Crystal & Space group & System & Functional & Computed band gap [eV] \\
\hline
TaTiHf2Nb2Si4 & P2/m & - & hybrid DFT (HSE06) & 0.0 \\
LaLuV2O8 & I-4m2 & +0.5% biaxial strain in the (001) plane & hybrid DFT (HSE06) & 4.6 \\
3R-copper aluminum dioxide & - & - & HSE03 & 3.2 \\
aluminum gallium phosphide (AlGa3P4) & P3m1 & - & DFT (r2SCAN) & 1.8 \\
lead mercury sulfide (Pb2HgS3) & Cmcm & - & hybrid DFT (HSE06) & 0.7 \\
NaAg5Po2F2 & I4/mmm & - & HISS & 0.0 \\
Al2PAs & P-4m2 & +2.4% uniaxial strain along [001] & r2SCANh & 2.0 \\
Sr-Ca-Pt-Zn compound SrCaPt3Zn & R3m & -0.75% [1-100] uniaxial strain & hybrid DFT (HSE06) & 0.0 \\
molybdenum mercury indium fluoride (MoHgInF6) & P312 & with the lattice vectors of MoZnInF6 & evGW0@r2SCAN & 2.6 \\
SrO2 (strontium dioxide) & Cmcm & -1% (001) biaxial strain & hybrid DFT (HSE06) & 4.4 \\
Cu2MgSiS3Te & Cm & - & HISS & 2.7 \\
In2S2Te & Immm & - & optB88-vdW & 0.0 \\